Computed values

Task: estimate the rev-vdW-DF2 result for an ultrathin sheet of MgPb3O4 (I4mm) (2 ML).
Answer: mean nearest-neighbor separation 2.131 Å, out-of-plane distance between the outermost atoms 7.309 Å and mean layer spacing 4.934 Å

Task: estimate the PBE+D3(BJ) result for an ultrathin sheet of vanadium(IV) sulfide (P-3m1) (3 ML).
Answer: mean nearest-neighbor separation 2.332 Å, out-of-plane distance between the outermost atoms 14.21 Å and mean layer spacing 5.628 Å

Q: What does DFT-PBE give for the (010) surface of GeSe2 (Fdd2) (22.1 Å film)?
A: The mean nearest-neighbor separation is 2.399 Å, the z_max − z_min of the slab's atomic positions is 20.60 Å and the shortest interatomic distance d_min is 2.378 Å.

Task: estimate the DFT-PBEsol result for a (10-10)-oriented surface of wurtzite cadmium(II) telluride (slab thickness = 15.9 Å).
Answer: mean nearest-neighbor separation 2.779 Å, z_max − z_min of the slab's atomic positions 13.78 Å and shortest interatomic distance d_min 2.702 Å

Task: estimate the DFT-PBE result for a slab cut parallel to the (100) plane of SrCaTi2O6 (thickness ~8 Å, S replacing the outermost O atoms).
Answer: mean nearest-neighbor separation 2.080 Å, out-of-plane distance between the outermost atoms 8.776 Å and first-neighbor distance from a substitutional site to the film's host atoms 2.269 Å

Q: What does DFT-PBEsol give for a (100)-oriented surface of Si2CGe (Pmn21) (slab thickness = 8.5 Å)?
A: The mean nearest-neighbor separation is 1.997 Å, the z_max − z_min of the slab's atomic positions is 8.114 Å and the shortest interatomic distance d_min is 1.805 Å.

Task: estimate the DFT (LDA) result for a (100)-oriented surface of IrPtSi2 (Pmn21) (slab thickness = 7.1 Å).
Answer: mean nearest-neighbor separation 2.339 Å, z_max − z_min of the slab's atomic positions 5.239 Å and shortest interatomic distance d_min 2.301 Å

Task: estimate the DFT-PBEsol result for a (11-20)-oriented surface of TiWCP (R3m) (slab thickness = 4.7 Å).
Answer: mean nearest-neighbor separation 2.179 Å, z_max − z_min of the slab's atomic positions 3.670 Å and shortest interatomic distance d_min 2.048 Å

Q: What does DFT-PBEsol give for a (100)-oriented surface of W3Ge2Si4 (Fmm2) (slab thickness = 9.2 Å)?
A: The mean nearest-neighbor separation is 2.535 Å, the z_max − z_min of the slab's atomic positions is 7.310 Å and the shortest interatomic distance d_min is 2.489 Å.

Task: estimate the DFT-PBE result for a (11-20)-oriented surface of wurtzite cadmium monosulfide (slab thickness = 4.2 Å).
Answer: mean nearest-neighbor separation 2.481 Å, z_max − z_min of the slab's atomic positions 2.414 Å and shortest interatomic distance d_min 2.481 Å

Q: What does DFT (r2SCAN) give for a (010)-oriented surface of In3GaAs2Sb2 (Cm) (slab thickness = 6.6 Å)?
A: The mean nearest-neighbor separation is 2.601 Å, the z_max − z_min of the slab's atomic positions is 5.138 Å and the shortest interatomic distance d_min is 2.419 Å.

Task: estimate the DFT-PBEsol result for a (100)-oriented surface of polar orthorhombic zirconium(IV) oxide (slab thickness = 10.5 Å) (remark: doubtful: the cells may differ in a second way, such as a distortion that only some of them made, so their differences needn't come from the stated change).
Answer: mean nearest-neighbor separation 2.029 Å and shortest interatomic distance d_min 2.019 Å